YIn3S6 (space group P2_1/m); the Bethe-Salpeter equation for an X-ray absorption spectrum (on r²SCAN's bands) (remark: at one of S's 6 sites); cross-section at the first peak of the S K edge by the Bethe-Salpeter equation 0.26 Mb